{"compound": "LiCeAlGe2", "space_group": "P3m1", "method": "GGA-PBE", "density [g/cm³]": 4.89, "energy above competing phases [meV/atom]": 66, "cohesive energy [eV/atom]": 3.82}
{"compound": "U3N5", "space_group": "R-3m", "method": "r²SCAN", "volume [Å³ per atom]": 13.1}
{"compound": "Cs2Al2Sb2O7", "space_group": "P-3m1", "method": "r²SCAN", "density [g/cm³]": 4.41, "cohesive energy [eV/atom]": 4.90}
{"compound": "TeI6", "space_group": "P2_1/m", "method": "r2SCAN+rVV10", "density [g/cm³]": 4.51, "energy above competing phases [meV/atom]": 127, "cohesive energy [eV/atom]": 1.57}